Computed values

r2SCAN run on Rb2Au6Se3S (Cm) finished: hole eff. mass (directional harmonic avg.) = 0.464 m_0, arithmetic mean of the Voigt and Reuss shear moduli = 5.46 GPa, Hill Young's modulus EH = 14.53 GPa, Poisson's ratio (Voigt–Reuss–Hill average) = 0.331, longitudinal acoustic velocity (polycrystalline average) = 1.679 km s⁻¹
rVV10 run on Zr2NbTe2 (I4/mmm) finished: c33 = 53.26 GPa, c44 = 18.27 GPa, Poisson's ratio (Voigt–Reuss–Hill average) = 0.249
HSE12 run on MgZrIrCo (F-43m), +3% biaxial strain in the (110) plane, other dimensions held finished: DOS within ~0.2 eV of EF = 0.059 states/eV per atom, strain-induced change in total energy = 33.67 meV per atom, mean in-plane stress (negative in compression) = 10.91 GPa
r2SCAN run on GaAl2B2N5 (Imm2, orthorhombic), pressure: 8 GPa (remark: without LO-TO splitting) finished: highest Γ-point phonon frequency = 1027 cm-1
PBEsol run on BaCa4O5 (C2/m) (remark: doubtful) finished: effective mass of electrons = 0.55 m_0
PBEsol run on CsCl-type LaZn (Pm-3m, cubic) finished: DOS within ~0.2 eV of EF = 1.014 states/eV per atom, mean Fermi velocity ⟨vF⟩ = 4.252 10⁵ m/s
r2SCAN run on GaAl3N4 (P-43m, cubic) finished: lattice parameter a = 4.401 Å, volumetric mass density = 4.027 g/cc, mean nearest-neighbour distance = 1.899 Å, shortest Al nearest-neighbour distance = 1.891 Å, distance from Al to its farthest first-shell neighbor = 1.891 Å
HSE06 run on La2AuZnSi2 (P-6m2, hexagonal) (remark: doubtful: it includes the strain energy of another functional's geometry) finished: ΔHf = -0.80 eV/atom
optB88-vdW run on L12-ordered AgCu3 finished: ΔHf = 0.08 eV/atom
PBEsol run on SnGe3 (P-4m2), +1.12% shear strain between [110] and [001] finished: DOS within ~0.2 eV of EF = 0.061 states/eV per atom, strain-induced change in total energy = 0.451 meV per atom, tangential stress = 0.500 GPa
r2SCAN run on RbCsAg3AuSb2 (Cm, monoclinic) finished: ΔHf = -0.22 eV/atom
r2SCAN run on HfMoGe (Pnma), +1% uniaxial strain along [010] finished: volume = 17.1 Å³ per atom